DFT results

Crystal	Space group	System	Method	Remark	Result
BaFe2PAs	I4mm	(100) surface, 7.7 Å film	PBEsol	doubtful	mean distance to the nearest neighbour 2.410 Å; distance between the film's outermost nuclei 6.044 Å; shortest distance between two atoms 2.122 Å
CoNiSi4 (100) surface	Pmmn, orthorhombic	3.8 Å film	LDA	doubtful: it includes the strain energy of another functional's geometry	surface energy 1.90 J/m²
Nb2Ti2CN3	Cmmm, orthorhombic	neutral Ti vacancy, 32-atom cell, from the pure elements	r2SCAN	doubtful: it includes the strain energy of another functional's geometry	defect formation energy 2.99 eV
CoNi	R-3m	neutral Ni vacancy, 32-atom cell, Ni-rich	MACE-MPA-0 (machine-learned potential)	-	defect formation energy 1.75 eV
NiAgCu2	P-3m1	(10-10) surface, 6.9 Å film	PBE	-	work function 4.75 eV
TiSe (100) surface	Pnma, orthorhombic	12.8 Å film	LDA	doubtful: the cells may differ in a second way, such as a distortion that only some of them made, so their differences needn't come from the stated change	density of states within about 0.2 eV of the Fermi level 0.960 states/eV per atom
rock salt ZrN (001) surface	Fm-3m, cubic	11.4 Å film	PBEsol	-	mean distance to the nearest neighbour 2.231 Å; distance between the film's outermost nuclei 9.220 Å; shortest distance between two atoms 2.162 Å
Ge3SSeTe	P3m1, trigonal	neutral Ge on the S site, 24-atom cell, from the pure elements	LDA	-	defect formation energy 1.51 eV
GeSiO4	C2221, orthorhombic	neutral F interstitial, 24-atom cell, from the pure elements	PBE	-	defect formation energy 0.43 eV
VTaC2 (110) surface	P4/mmm, tetragonal	4.3 Å film	PBEsol	-	surface energy 1.83 J/m²
Ta2NbC3	P-3m1, trigonal	neutral C vacancy (next to 6 Ta), 24-atom cell, from the pure elements	optB88-vdW	doubtful: it includes the strain energy of another functional's geometry	defect formation energy 1.07 eV
ZrSnS2Se2	P2/m, monoclinic	two-dimensional (2D) nanosheet, 3 layers	LDA (VWN)	-	computed band gap 0.00 eV